When the (11-20) LiPdSr surface [No. 194] (another cut) is calculated with r2SCAN, the surface formation energy is 0.65 J/m2.
We ran r2SCAN on MgRh3Te6 [No. 7] and found that its V/N is 23.8 Å³ per atom.